Simulation summary

PBE gives hcp yttrium a basal-plane ρλ of 15.16 10⁻¹⁶ Ω m² and a ρλ along the c-axis of 6.369 10⁻¹⁶ Ω m².
PET-MAD-S 1.6 (machine-learned potential) predicts that HfZrNb2O8 (space group P-4m2) (-2% biaxial strain in the (001) plane) has a strain energy of 15.78 meV per atom and an average in-plane stress (tensile positive) of -12.00 GPa.
PBE gives ordered TlBr0.5I0.5 (space group P4/mmm) (remark: without LO-TO splitting) a highest-frequency Γ mode without LO–TO splitting of 54 1/cm.
PET-MAD-S 1.6+D3(BJ) (machine-learned potential) predicts that ordered AlAs0.75Sb0.25 (space group Amm2) (lattice parameters set to Ga4As3Sb values) has a shear modulus (VRH average) of 35.97 GPa, an E_Hill of 91.42 GPa, a Poisson's ratio (Voigt–Reuss–Hill average) of 0.271, a speed of sound (longitudinal, polycrystalline) of 5.386 km/s, a transverse sound velocity vt of the polycrystalline aggregate of 3.020 km/s and a Debye characteristic temperature from elastic data of 347.3 K.
PBEsol predicts that HfAu2 (space group I4/mmm) has an electronic DOS in a window of about ±0.2 eV centered on the Fermi energy of 0.479 states/eV per atom and a Fermi-surface average of vF of 3.036 10⁵ m/s.
PBE+D2 gives intermetallic AgCuAl2 (space group R3m) an electronic DOS in a window of about ±0.2 eV centered on the Fermi energy of 0.284 states/eV per atom and a Fermi-surface average of vF of 9.171 10⁵ m/s.
HSE06@PBE predicts that hexagonal cadmium selenide (uniaxially strained by +1% along [0001]) has a theoretical minimum direct band gap of 1.412 eV. In the lab, unstrained CdSe (P63mc) shows a band gap of 1.74 eV (300 K).
MACE-MPA-0 (machine-learned potential) predicts that BaSnZr2O6 (barium tin zirconium oxide) (space group Pmm2) has a bulk modulus B of 132 GPa.
PW91 gives Zr3WRu2Si3 (zirconium tungsten ruthenium silicide) (space group Amm2) (biaxial ε∥ = +3%, (001) plane) an electronic DOS in a window of about ±0.2 eV centered on the Fermi energy of 0.434 states/eV per atom.
PBEsol gives SnTi2O6 (tin titanium oxide) (space group C2) a heat of formation of -2.45 eV atom⁻¹.
PBEsol predicts that PtVSi (space group P63/mmc) (+0.75% biaxial strain in the (0001) plane) has an electronic DOS in a window of about ±0.2 eV centered on the Fermi energy of 0.984 states/eV per atom, a near-EF spin polarization of 7.72 %, a maximum local spin moment of 0.359 Bohr magnetons, a strain energy of 2.061 meV per atom and an average in-plane stress (tensile positive) of 3.271 GPa.
B3LYP gives ZrS2 (zirconium(IV) sulfide) (space group P4_2/nmc) a theoretical band gap Eg of 1.93 eV. Measurements on ZrS2 (P-3m1) find a band gap of 1.7 eV.